Simulation summary

- theta-aluminum(III) oxide, Si–N complex (Si_Al–N_O), charge state +1, 3-fold coordinated O site, C1 symmetry: r²SCAN average distance between the defect Si atom and 3 neighboring O atoms 1.653 Å, N–Si bond length at the defect 1.717 Å, total magnetic moment (spin contribution) 1 μB